DFT results

We ran rev-vdW-DF2 on CHCHCCH(O)CH₂CH₂CCH/Rh(100) and found that its shortest interfacial C–Rh bond, adsorbate C to surface Rh is 2.01 Å, its shortest interfacial O–Rh bond, adsorbate O to surface Rh is 2.08 Å, its longest carbon-carbon bond length in the adsorbate is 1.56 Å and its length of the C–O bond in the adsorbed state is 1.44 Å.